Computed values

The (110) surface of K3NbSe2Te2 (Fmm2) (12.1 Å film) was studied in optPBE-vdW (remark: doubtful: it includes the strain energy of another functional's geometry), where its γ$_{surf}$ equals 0.28 J/m^2.